* Cd4HfSnO8 (P2/m, no. 10), at 5 GPa: HSE06@PBE calculated electronic band gap 2.51 eV
* Ta2W2C3N (Fmm2, no. 42), biaxial ε_∥ = -3%, (001) plane: rSCAN average DOS within approximately ±0.2 eV of the Fermi level 0.339 states/eV per atom